First-principles data

trigonal ZnHfN$_2$ (P3m1); r2SCAN+rVV10; average volume per atom 11.9 Å³/atom
LaIrSi2P (I4mm); r2SCAN+rVV10; average volume per atom 17.8 Å³/atom
cubic YCr$_2$Ga (Fm$\bar{3}$m); r2SCAN+rVV10; average volume per atom 18.0 Å³/atom
tetragonal Tb$_3$Rh$_4$In (P4/mmm); r2SCAN meta-GGA; average volume per atom 19.0 Å³/atom
rhombohedral LiMgI$_3$ (R3); r2SCAN+rVV10; average volume per atom 31.2 Å³/atom
orthorhombic PdBr$_2$F (Immm); r2SCAN+rVV10; average volume per atom 21.6 Å³/atom
cubic TiRu$_2$Zn (Fm$\bar{3}$m); r2SCAN meta-GGA; average volume per atom 13.8 Å³/atom
cubic SnPo (Fm$\bar{3}$m); r2SCAN+rVV10; average volume per atom 33.7 Å³/atom
rhombohedral SnAsTe (R$\bar{3}$m); rVV10; average volume per atom 32.2 Å³/atom
La4SnSe3 (Pm-3m); r2SCAN+rVV10; average volume per atom 30.1 Å³/atom
tetragonal BaTiCuAs$_2$ (I$\bar{4}$m2); r2SCAN meta-GGA; average volume per atom 22.6 Å³/atom
trigonal SrOs$_2$O$_6$ (P$\bar{3}$1m); r2SCAN meta-GGA; average volume per atom 14.0 Å³/atom
HgSn4Se4 (I-42m); r2SCAN meta-GGA; average volume per atom 34.7 Å³/atom
Rb2Cd3SnBi4 (P-4m2); r2SCAN+rVV10; average volume per atom 34.1 Å³/atom
tetragonal LiSrN (P4$_2$/mmc); r2SCAN meta-GGA; average volume per atom 18.0 Å³/atom
orthorhombic Ba$_2$HgAs$_2$ (Pmma); r2SCAN+rVV10; average volume per atom 32.7 Å³/atom